Simulation summary

Q: What does r2SCAN give for La3Sc7Ir4 (C2/m, #12)?
A: The mean Bader basin volume (La) is 24.9 Å³, the mean Bader basin volume (Sc) is 14.8 Å³ and the mean Bader basin volume (Ir) is 36.7 Å³.

Task: estimate the r2SCAN result for BaSrPtAu (P3m1, #156).
Answer: mean Bader basin volume (Ba) 29.1 Å³, mean Bader basin volume (Sr) 22.4 Å³, mean Bader basin volume (Pt) 35.6 Å³ and mean Bader basin volume (Au) 36.0 Å³

Q: What does r2SCAN+rVV10 give for C7H10Cl2F6N3O4P3 (P21)?
A: The mean Bader basin volume (C) is 6.6 Å³, the mean Bader basin volume (H) is 6.1 Å³, the mean Bader basin volume (P) is 3.6 Å³, the mean Bader basin volume (O) is 14.5 Å³, the mean Bader basin volume (N) is 18.1 Å³ and the mean Bader basin volume (Cl) is 30.9 Å³.

Task: estimate the r2SCAN result for YPd6Ga4 (P-6m2, #187).
Answer: mean Bader basin volume (Y) 15.8 Å³, mean Bader basin volume (Pd) 18.3 Å³ and mean Bader basin volume (Ga) 13.2 Å³

Q: What does r2SCAN give for Fe5B6 (Cmmm, #65)?
A: The mean Bader basin volume (Fe) is 8.7 Å³ and the mean Bader basin volume (B) is 7.2 Å³.

Q: What does r2SCAN give for La6Au3N2 (I4/mmm, #139)?
A: The mean Bader basin volume (La) is 24.2 Å³, the mean Bader basin volume (Au) is 39.9 Å³ and the mean Bader basin volume (N) is 16.4 Å³.

Task: estimate the r2SCAN result for VGa2Al (I-4m2).
Answer: mean Bader basin volume (V) 12.2 Å³, mean Bader basin volume (Ga) 17.5 Å³ and mean Bader basin volume (Al) 10.1 Å³

Q: What does r2SCAN give for CaAu2F8 (P4/mcc)?
A: The mean Bader basin volume (Ca) is 11.3 Å³, the mean Bader basin volume (Au) is 17.8 Å³ and the mean Bader basin volume (F) is 14.8 Å³.

Q: What does r2SCAN give for V6PtAu (Pm-3, #200)?
A: The mean Bader basin volume (V) is 11.3 Å³, the mean Bader basin volume (Pt) is 23.0 Å³ and the mean Bader basin volume (Au) is 22.5 Å³.

Q: What does r2SCAN give for Au8Ga (Immm, #71)?
A: The mean Bader basin volume (Au) is 17.9 Å³ and the mean Bader basin volume (Ga) is 12.7 Å³.

Task: estimate the r2SCAN result for Ca3MgSi2O8 (P21/c).
Answer: mean Bader basin volume (Ca) 11.9 Å³, mean Bader basin volume (Mg) 4.5 Å³, mean Bader basin volume (Si) 2.7 Å³ and mean Bader basin volume (O) 14.8 Å³

Task: estimate the r2SCAN+U+rVV10 result for CsCrI3 (Pbcn).
Answer: mean Bader basin volume (Cs) 40.5 Å³, mean Bader basin volume (Cr) 13.5 Å³ and mean Bader basin volume (I) 47.2 Å³

Task: estimate the r2SCAN+rVV10 result for CuNi2Te3 (P21/m, #11).
Answer: mean Bader basin volume (Cu) 13.1 Å³, mean Bader basin volume (Ni) 12.1 Å³ and mean Bader basin volume (Te) 29.9 Å³

Task: estimate the r2SCAN result for Y4RhSn8 (Pmm2, #25).
Answer: mean Bader basin volume (Y) 17.4 Å³, mean Bader basin volume (Rh) 22.9 Å³ and mean Bader basin volume (Sn) 29.8 Å³

Q: What does r2SCAN+U+rVV10 give for CrSiF6·4H2O (P21/c)?
A: The mean Bader basin volume (Cr) is 10.8 Å³, the mean Bader basin volume (H) is 1.6 Å³, the mean Bader basin volume (Si) is 2.3 Å³, the mean Bader basin volume (O) is 16.6 Å³ and the mean Bader basin volume (F) is 14.0 Å³.

Task: estimate the r2SCAN result for Ba3Ga3N5 (P-1, #2).
Answer: mean Bader basin volume (Ba) 24.5 Å³, mean Bader basin volume (Ga) 10.2 Å³ and mean Bader basin volume (N) 16.5 Å³